First-principles data

* gaseous GeMe3(dmae), name: (2-dimethylaminoethoxy)trimethylgermane: binary-encounter-Bethe (BEB) theory on Hartree-Fock orbitals with an ωB97M-V threshold (remark: this method missed its lab check) maximum total electron-impact ionization cross section 26.0 Å²
* bare θ-TaN(0001), ending in Ta, ordered monolayer of the thiol C18H38S (R-SH → RS* + ½ H2, R = octadecyl), 4.48 molecules per nm², 1 per cell: rev-vdW-DF2 number of gauche dihedrals in the tail chains 0 per cell, mean number of surface anchoring bonds 3 per molecule, mean bond length between adsorbate S and surface Ta 2.55 Å
* Hf(NMe2)4 adsorbed on fluorinated wurtzite ZnO(0001), with 5.6 bridging F per nm², coverage 0.92 per nm², intact: r2SCAN+rVV10 (remark: not checked against measurements; the gap nearly closes, so it's sensitive to the cell and method; the slab has an unscreened polarization field; a bond of the surface opens) binding energy to the surface (negative if bound) -3.97 eV
* surface reaction Ru(CH3CH(CH2)CH3)F4(ads) → RuF4(ads) + CH3CH(CH2)CH3(ads) on RuAl(110) with mixed Al/Ru termination: harmonic transition-state theory on r2SCAN+rVV10//rev-vdW-DF2 (remark: the same calculation in rev-vdW-DF2 missed its lab check on barriers; the slab's lower magnetic state isn't used) log10(k_f/s⁻¹) at 200 °C -4.1, log10(k_f/s⁻¹) at 300 °C -1.3, log10(k_f/s⁻¹) at 400 °C 0.7